Nb2MoRu in P4/mmm by RPA@r2SCAN => enthalpy of formation -0.25 eV/atom
LuMn2Sn2 in I4/mmm by DFT-r2SCAN (remark: not the ground state; doubtful) => enthalpy of formation -0.24 eV/atom
ordered Sn0.5Ge0.25Si0.25 in P-6m2 by DFT (LDA) (remark: doubtful: it includes the strain energy of another functional's geometry) => enthalpy of formation 0.08 eV/atom
CrPt4PdP in P4/mmm by DFT-r2SCAN => enthalpy of formation -0.42 eV/atom
InAl3BAs5 in Cm by DFT-HSE06 => enthalpy of formation -0.36 eV/atom
Ca5Ga4Ge in P4/mmm by DFT-HSE06 => enthalpy of formation -0.41 eV/atom
YTi2Ir2 in I4/mmm by DFT-PBEsol => enthalpy of formation -0.78 eV/atom
Pb2HfSe4 in I4/mmm by PET-MAD-S 1.6 (machine-learned potential) => enthalpy of formation -0.80 eV/atom